Simulation summary

[LAK on r2SCAN geometries] amorphous InGaZnO4 of low density (4.75 g/cm³), Zn atom (bonded to 3 O at 1.89 to 1.96 Å), defect-free, quenched sample 2 (remark: such values missed their lab check; a learned potential made the glass): ⁶⁷Zn NMR quadrupolar coupling parameter C_Q = 50.8 MHz